Calculated properties

| Crystal | Space group | System | Functional | Remark | Result |
|---|---|---|---|---|---|
| Pb2SrTe3 | P-3m1, trigonal | - | DFT-PBEsol | - | atomic volume 34.5 Å^3/atom |
| AlGa2MgCa | - | (100) thin film, approximately 11 Å thick, with In on the outermost Al sites | HISS | - | work function φ 4.10 eV |
| SrCa3Zn8 | Cm | - | DFT-r2SCAN | - | a-axis lattice constant 9.656 Å; cell parameter along the b axis 5.575 Å; length of lattice vector c 9.589 Å |
| In3Pt2 | P-3m1, trigonal | Sc on the Pt site, 1/12 substitution | DFT-r2SCAN | - | density of electronic states g(E) within roughly 0.4 eV on either side of the Fermi level 0.281 states/eV per atom |
| Mo5RuAl2 | P-4m2 | neutral C interstitial, 32-atom cell, from the pure elements | DFT-HSE06 | doubtful: it includes the strain energy of another functional's geometry | E_form 2.69 eV |
| V2MoAu | P4/nmm | (101) surface, 9.0 Å film | r2SCAN+SOC | - | work function φ 4.19 eV |
| Zr3AlC | Cmcm | - | DFT-HSE06 | - | density of electronic states g(E) within roughly 0.4 eV on either side of the Fermi level 0.497 states/eV per atom |
| ZrHf3O8 | Amm2, orthorhombic | neutral O vacancy (site 4 of 6), 24-atom host supercell | DFT-HSE06 | - | maximum host-atom displacement 0.074 Å |
| CV2 | P-3m1, trigonal | O on the C site, 1/9 substitution | DFT-r2SCAN | - | density of electronic states g(E) within roughly 0.4 eV on either side of the Fermi level 0.525 states/eV per atom |
| GaNi2Y (11-20) surface | P63/mmc, hexagonal | t_film = 10.2 Å | DFT-r2SCAN | - | E_surf 1.69 J/m² |
| Co5Ir | Cm, monoclinic | - | DFT-PBEsol | - | min. optical phonon freq. at Γ (imag. as negative) 124.8 cm⁻¹ |
| Al6Cu3Ni2Pt | Fmm2, orthorhombic | Au on the Cu site (next to 8 Al, 4 Cu and 2 Ni), 1/6 substitution | AM05 | - | density of electronic states g(E) within roughly 0.4 eV on either side of the Fermi level 0.245 states/eV per atom |
| Ga2In3P3Sb2 (010) surface | Cm, monoclinic | t_film = 4.2 Å | DFT-PBEsol | - | E_surf 0.46 J/m² |
| AlGa2In4P7 | R3m, rhombohedral | neutral In vacancy (site 4 of 4), 42-atom host supercell | DFT-PBEsol | - | largest on-site spin moment 0.330 μB |
| braggite (Pt3PdS4) | - | Cl on the S site, 1/16 substitution | DFT-r2SCAN | - | substitution energy 1.36 eV |
| Cu2Au7 | P-31m | - | EAM (force field) | - | elastic stiffness c44 30.48 GPa; max. Γ phonon freq. (computed cell) 162.7 cm⁻¹; Poisson's ratio from the Hill-averaged bulk and shear moduli 0.402; polycrystalline longitudinal sound velocity 3.450 km/s; aggregate shear-wave velocity VS 1.395 km/s; Debye temperature from elastic constants 186.8 K |